Simulation summary

Formula & Space group & Theory & Result \\
\hline
BaP8 & P-1 & r²SCAN & lattice thermal conductivity along a at 300 K by the Boltzmann equation in r2SCAN 3.01 W/(m K); lattice thermal conductivity along b at 300 K by the Boltzmann equation in r2SCAN 3.22 W/(m K); lattice thermal conductivity along c at 300 K by the Boltzmann equation in r2SCAN 3.72 W/(m K); free path beyond which half of the heat is carried at 300 K by the Boltzmann equation in r2SCAN 68.3 nm; mean lattice thermal conductivity with one isotope of each element at 300 K by the Boltzmann equation in r2SCAN 3.43 W/(m K); share of the heat-carrying phonons' scattering that is by four-phonon collisions at 300 K by the Boltzmann equation in r2SCAN 5.7 % \\
BeAg2GeTe4 & No. 82 & r²SCAN+rVV10 & lattice thermal conductivity along a at 300 K by the Boltzmann equation in r2SCAN 1.71 W/(m K); lattice thermal conductivity along b at 300 K by the Boltzmann equation in r2SCAN 1.71 W/(m K); lattice thermal conductivity along c at 300 K by the Boltzmann equation in r2SCAN 1.41 W/(m K); free path beyond which half of the heat is carried at 300 K by the Boltzmann equation in r2SCAN 44.3 nm; mean lattice thermal conductivity with one isotope of each element at 300 K by the Boltzmann equation in r2SCAN 1.62 W/(m K); share of the heat-carrying phonons' scattering that is by four-phonon collisions in r2SCAN with dispersion forces at 300 K 23.3 % \\
ZnCdSi2As4 & No. 82 & r²SCAN+rVV10 & lattice thermal conductivity along a at 300 K by the Boltzmann equation in r2SCAN 11.87 W/(m K); lattice thermal conductivity along b at 300 K by the Boltzmann equation in r2SCAN 11.87 W/(m K); lattice thermal conductivity along c at 300 K by the Boltzmann equation in r2SCAN 10.32 W/(m K); free path beyond which half of the heat is carried at 300 K by the Boltzmann equation in r2SCAN 256.8 nm; mean lattice thermal conductivity with one isotope of each element at 300 K by the Boltzmann equation in r2SCAN 11.63 W/(m K); share of the heat-carrying phonons' scattering that is by four-phonon collisions at 300 K by the Boltzmann equation in r2SCAN 11.8 % \\
Ga4Nd3LaO12 & No. 6 & r²SCAN & lattice thermal conductivity along a at 300 K by the Boltzmann equation in r2SCAN 6.33 W/(m K); lattice thermal conductivity along b at 300 K by the Boltzmann equation in r2SCAN 5.67 W/(m K); lattice thermal conductivity along c at 300 K by the Boltzmann equation in r2SCAN 4.89 W/(m K); free path beyond which half of the heat is carried at 300 K by the Boltzmann equation in r2SCAN 47.7 nm; mean lattice thermal conductivity with one isotope of each element at 300 K by the Boltzmann equation in r2SCAN 5.66 W/(m K); share of the heat-carrying phonons' scattering that is by four-phonon collisions at 300 K by the Boltzmann equation in r2SCAN 4.3 % \\
Ruddlesden–Popper Zr2Ba3O7 & - & r²SCAN & lattice thermal conductivity along a at 300 K by the Boltzmann equation in r2SCAN 3.67 W/(m K); lattice thermal conductivity along b at 300 K by the Boltzmann equation in r2SCAN 3.67 W/(m K); lattice thermal conductivity along c at 300 K by the Boltzmann equation in r2SCAN 2.03 W/(m K); free path beyond which half of the heat is carried at 300 K by the Boltzmann equation in r2SCAN 3.6 nm; mean lattice thermal conductivity with one isotope of each element at 300 K by the Boltzmann equation in r2SCAN 3.13 W/(m K); share of the heat-carrying phonons' scattering that is by four-phonon collisions at 300 K by the Boltzmann equation in r2SCAN 20.7 % \\
Ge2SeS & No. 11 & r²SCAN+rVV10 & lattice thermal conductivity along a at 300 K by the Boltzmann equation in r2SCAN 3.13 W/(m K); lattice thermal conductivity along b at 300 K by the Boltzmann equation in r2SCAN 8.35 W/(m K); lattice thermal conductivity along c at 300 K by the Boltzmann equation in r2SCAN 1.24 W/(m K); free path beyond which half of the heat is carried at 300 K by the Boltzmann equation in r2SCAN 24.3 nm; mean lattice thermal conductivity with one isotope of each element at 300 K by the Boltzmann equation in r2SCAN 4.43 W/(m K); share of the heat-carrying phonons' scattering that is by four-phonon collisions at 300 K by the Boltzmann equation in r2SCAN 10.0 % \\
GeSiS4 & No. 82 & r²SCAN+rVV10 & lattice thermal conductivity along a at 300 K by the Boltzmann equation in r2SCAN 7.79 W/(m K); lattice thermal conductivity along b at 300 K by the Boltzmann equation in r2SCAN 7.79 W/(m K); lattice thermal conductivity along c at 300 K by the Boltzmann equation in r2SCAN 11.41 W/(m K); free path beyond which half of the heat is carried at 300 K by the Boltzmann equation in r2SCAN 46.7 nm; mean lattice thermal conductivity with one isotope of each element at 300 K by the Boltzmann equation in r2SCAN 9.21 W/(m K); share of the heat-carrying phonons' scattering that is by four-phonon collisions at 300 K by the Boltzmann equation in r2SCAN 8.0 % \\
WTi3N6 & No. 36 & r²SCAN & lattice thermal conductivity along a at 300 K by the Boltzmann equation in r2SCAN 5.93 W/(m K); lattice thermal conductivity along b at 300 K by the Boltzmann equation in r2SCAN 2.73 W/(m K); lattice thermal conductivity along c at 300 K by the Boltzmann equation in r2SCAN 6.48 W/(m K); free path beyond which half of the heat is carried at 300 K by the Boltzmann equation in r2SCAN 20.5 nm; mean lattice thermal conductivity with one isotope of each element at 300 K by the Boltzmann equation in r2SCAN 5.07 W/(m K); share of the heat-carrying phonons' scattering that is by four-phonon collisions at 300 K by the Boltzmann equation in r2SCAN 3.8 % \\
CdMg4Se5 & No. 156 & r²SCAN+rVV10 & lattice thermal conductivity along a at 300 K by the Boltzmann equation in r2SCAN 10.02 W/(m K); lattice thermal conductivity along b at 300 K by the Boltzmann equation in r2SCAN 10.02 W/(m K); lattice thermal conductivity along c at 300 K by the Boltzmann equation in r2SCAN 3.66 W/(m K); free path beyond which half of the heat is carried at 300 K by the Boltzmann equation in r2SCAN 47.6 nm; mean lattice thermal conductivity with one isotope of each element at 300 K by the Boltzmann equation in r2SCAN 8.41 W/(m K); share of the heat-carrying phonons' scattering that is by four-phonon collisions at 300 K by the Boltzmann equation in r2SCAN 17.3 % \\
HfScNaO4 & No. 26 & r²SCAN & lattice thermal conductivity along a at 300 K by the Boltzmann equation in r2SCAN 9.92 W/(m K); lattice thermal conductivity along b at 300 K by the Boltzmann equation in r2SCAN 3.04 W/(m K); lattice thermal conductivity along c at 300 K by the Boltzmann equation in r2SCAN 2.86 W/(m K); free path beyond which half of the heat is carried at 300 K by the Boltzmann equation in r2SCAN 19.0 nm; mean lattice thermal conductivity with one isotope of each element at 300 K by the Boltzmann equation in r2SCAN 5.29 W/(m K); share of the heat-carrying phonons' scattering that is by four-phonon collisions at 300 K by the Boltzmann equation in r2SCAN 10.5 % \\
ScLaS3 & No. 62 & r²SCAN & lattice thermal conductivity along a at 300 K by the Boltzmann equation in r2SCAN 2.68 W/(m K); lattice thermal conductivity along b at 300 K by the Boltzmann equation in r2SCAN 2.44 W/(m K); lattice thermal conductivity along c at 300 K by the Boltzmann equation in r2SCAN 2.09 W/(m K); free path beyond which half of the heat is carried at 300 K by the Boltzmann equation in r2SCAN 31.1 nm; mean lattice thermal conductivity with one isotope of each element at 300 K by the Boltzmann equation in r2SCAN 2.42 W/(m K); share of the heat-carrying phonons' scattering that is by four-phonon collisions at 300 K by the Boltzmann equation in r2SCAN 10.5 % \\
Ag2B2SeS3 & C2 & r²SCAN & lattice thermal conductivity along a at 300 K by the Boltzmann equation in r2SCAN 1.34 W/(m K); lattice thermal conductivity along b at 300 K by the Boltzmann equation in r2SCAN 1.54 W/(m K); lattice thermal conductivity along c at 300 K by the Boltzmann equation in r2SCAN 1.52 W/(m K); free path beyond which half of the heat is carried at 300 K by the Boltzmann equation in r2SCAN 4.5 nm; mean lattice thermal conductivity with one isotope of each element at 300 K by the Boltzmann equation in r2SCAN 1.49 W/(m K); share of the heat-carrying phonons' scattering that is by four-phonon collisions at 300 K by the Boltzmann equation in r2SCAN 24.9 % \\